First-principles data

1. rhombohedral ordered Mg$_{0.4}$Cd$_{0.6}$S$_{0.2}$Se$_{0.8}$ (R3m), under biaxial strain of -0.75% in the (0001) plane: vdW-DF2 strain energy 0.885 meV per atom, mean in-plane normal stress in the tension-positive convention -0.563 GPa
2. CdZn2Se3 (P3m1), at 1.5 GPa: GGA-PBEsol mean atomic volume 24 Å³ per atom
3. tetragonal LaGa$_6$ (P4/mmm): optPBE-vdW enthalpy of formation -0.4 eV atom⁻¹
4. hexagonal NbS (P$\bar{6}$m2), under biaxial strain of +2% in the (10$\bar{1}$0) plane: LDA (remark: without LO-TO splitting) ω$_{max}$(Γ) 358 cm-1
5. Pb2Sn2HgS5 (Cm), +1.5% biaxial strain in the (010) plane: r²SCAN (remark: without LO-TO splitting) ω$_{max}$(Γ) 324 cm-1
6. tetragonal TiZn$_2$Sb (I$\bar{4}$m2): PBEsol+SOC electronic density of states near the Fermi level (within about 0.2 eV) 0.500 states/eV per atom, average band velocity magnitude at E$_F$ 3.842 10⁵ m/s
7. W3Cr (Cmmm): r2SCAN-L (remark: doubtful: it includes the strain energy of another functional's geometry) enthalpy of formation 0.1 eV atom⁻¹
8. CdHgSTe (Cm), +3.6% shear strain between [010] and [001]: optB88-vdW calculated energy band gap 0.0 eV
9. tetragonal Mo$_5$Ru$_3$ (P4/mmm): HSE (remark: doubtful: it includes the strain energy of another functional's geometry) enthalpy of formation 0.2 eV atom⁻¹
10. KCaBi (P4/nmm): r²SCAN ε(0) 13
11. Mg7Zn (P-6m2): GGA-PBEsol mean atomic volume 21 Å³ per atom
12. tetragonal PdAgAl$_2$ (P4/mmm): v2-sregTM electronic density of states near the Fermi level (within about 0.2 eV) 0.218 states/eV per atom, average band velocity magnitude at E$_F$ 11.37 10⁵ m/s